{"compound": "CoCuAl2 intermetallic", "space_group": "P4/mmm", "method": "PBEsol", "min. optical phonon freq. at Γ (imag. as negative) [cm^-1]": 105.4, "300 K lattice-scattering resistivity in the basal plane [μΩ-cm]": 11.44, "phonon-limited electrical resistivity ρc at room temperature [μΩ-cm]": 16.96, "total EPC strength λ": 0.336, "electron mean free path at room temperature [nm]": 9.083}
{"compound": "PbCdSe2", "space_group": "R-3m", "system": "-1% uniaxial strain along [0001]", "method": "PBEsol", "min. optical phonon freq. at Γ (imag. as negative) [cm^-1]": 63.74, "Tr(κL)/3 at room temperature [W/m·K]": 1.440, "lattice thermal conductivity perpendicular to the c axis at room temperature [W/m·K]": 1.356, "c-axis lattice thermal conductivity at room temperature [W/m·K]": 1.609, "average lattice thermal conductivity of the isotopically pure crystal at room temperature [W/m·K]": 1.445}
{"compound": "Zn2GeSiSb4", "space_group": "I-42m", "method": "PBEsol", "remark": "metallic, and in good metals electrons carry most of the heat; the lattice part leaves out scattering by electrons, so may be too high", "min. optical phonon freq. at Γ (imag. as negative) [cm^-1]": 48.72, "Tr(κL)/3 at room temperature [W/m·K]": 15.03, "lattice thermal conductivity perpendicular to the c axis at room temperature [W/m·K]": 16.07, "c-axis lattice thermal conductivity at room temperature [W/m·K]": 12.95, "average lattice thermal conductivity of the isotopically pure crystal at room temperature [W/m·K]": 15.48}
{"compound": "Y2AgGa intermetallic", "space_group": "P4/mmm", "method": "PBEsol", "min. optical phonon freq. at Γ (imag. as negative) [cm^-1]": 94.49, "300 K lattice-scattering resistivity in the basal plane [μΩ-cm]": 34.78, "phonon-limited electrical resistivity ρc at room temperature [μΩ-cm]": 35.21, "total EPC strength λ": 0.358, "electron mean free path at room temperature [nm]": 5.042}
{"compound": "Co2FeGa", "space_group": "P4/mmm", "method": "r2SCAN", "min. optical phonon freq. at Γ (imag. as negative) [cm^-1]": 146.0}
{"compound": "SrHOBr", "space_group": "P6_3mc", "method": "HSEsol+SOC", "min. optical phonon freq. at Γ (imag. as negative) [cm^-1]": 36.44}
{"compound": "Mg2Ir2P", "space_group": "P4/mbm", "method": "PET-OMat-S (machine-learned potential)", "min. optical phonon freq. at Γ (imag. as negative) [cm^-1]": -159.3}
{"compound": "lanthanum zirconium zinc antimonide (LaZrZn2Sb2)", "space_group": "P-3m1", "method": "PBEsol", "min. optical phonon freq. at Γ (imag. as negative) [cm^-1]": 73.90}
{"compound": "C7Si", "space_group": "R3m", "method": "PBEsol", "min. optical phonon freq. at Γ (imag. as negative) [cm^-1]": 249.0}
{"compound": "mercury zinc selenide (Hg2ZnSe3)", "space_group": "P3m1", "system": "pressure: 4 GPa", "method": "SOGGA", "min. optical phonon freq. at Γ (imag. as negative) [cm^-1]": 11.09}
{"compound": "Co3PdGeSi3", "space_group": "R3", "method": "r2SCAN", "min. optical phonon freq. at Γ (imag. as negative) [cm^-1]": 125.6}
{"compound": "radium strontium oxide (Ra4SrO5)", "space_group": "I4/m", "system": "in the Ba4SrO5 lattice", "method": "r2SCAN", "min. optical phonon freq. at Γ (imag. as negative) [cm^-1]": 60.59, "average high-frequency dielectric constant": 4.029, "n∞ (orientational average)": 2.007, "birefringence Δn (ne − no)": 0.018}